1. Mg4TiO5 in P2/c: r²SCAN+U mass per unit volume 3.93 g/cm3, formation energy with respect to competing phases 38 meV atom⁻¹
2. Rh3SnGe2 in P-62m: r2SCAN meta-GGA mass per unit volume 9.21 g/cm3, formation energy with respect to competing phases 76 meV atom⁻¹, energy of cohesion 5.04 eV atom⁻¹, DOS at E_F 0.32 per eV per atom
3. rhombohedral Pb4AsP3 in R-3: r²SCAN+rVV10 mass per unit volume 6.48 g/cm3, formation energy with respect to competing phases 29 meV atom⁻¹, energy of cohesion 3.30 eV atom⁻¹
4. tetragonal ZnIn3Pb3 in P4/nmm: r2SCAN meta-GGA mass per unit volume 8.84 g/cm3, formation energy with respect to competing phases 24 meV atom⁻¹, energy of cohesion 2.43 eV atom⁻¹, DOS at E_F 0.44 per eV per atom
5. LaRh2Be3 in P6/mmm: DFT-LDA mass per unit volume 7.40 g/cm3, formation energy with respect to competing phases 156 meV atom⁻¹, DOS at E_F 0.46 per eV per atom
6. Pr2RuZn4 in P4/nmm: r2SCAN meta-GGA mass per unit volume 7.83 g/cm3, formation energy with respect to competing phases -20 meV atom⁻¹, DOS at E_F 0.24 per eV per atom
7. orthorhombic Ti3O4F in Immm: r2SCAN meta-GGA mass per unit volume 4.40 g/cm3, formation energy with respect to competing phases 11 meV atom⁻¹, energy of cohesion 6.52 eV atom⁻¹, DOS at E_F 0.43 per eV per atom
8. monoclinic BeRe2O8 in C2/m: vdW-DF3-opt2 mass per unit volume 5.55 g/cm3